Calculations on the Ti–Ga complex (Ti_Mg–Ga_Mg) in MgO (charge -1, spin 1, about C2v symmetry, nucleus: O with 5 Mg at 2.03 to 2.11 Å and 1 Ti at 2.20 Å, 2.2 Å from the atom with the most spin, mean of 2 alike) with DFT-HSE06 yield an isotropic hyperfine interaction with the oxygen-17 nucleus of 0.65 MHz, an electron–nuclear dipolar coupling constant T for ¹⁷O (A∥ = A_iso + 2T) of 1.87 MHz, a quadrupolar coupling constant χ of oxygen-17 of -0.44 MHz, a ηQ of 0.88, a spin-up minus spin-down electron count in the atom's Voronoi cell of 0.058 electrons and a p contribution to the site's PAW-sphere spin magnetisation of 0.017 electrons.

Calculations on a complex of interstitial F and substitutional vanadium on the Si site in 4H-SiC (4H polytype, charge -1, spin 1/2, on the hexagonal site of Si, about Cs symmetry, nucleus: V with 1 F at 1.89 Å and 4 C at 1.99 to 2.03 Å, part of the defect and with the most spin) with DFT-HSE06 (remark: a mean over unlike nuclei or directions) yield a spin-up minus spin-down electron count in the atom's Voronoi cell of 1.038 electrons, a l = 0 projected spin population in the atom's PAW sphere of 0.009 electrons, a p contribution to the site's PAW-sphere spin magnetisation of 0.001 electrons and a d-orbital spin population in the atom's PAW sphere of 1.019 electrons.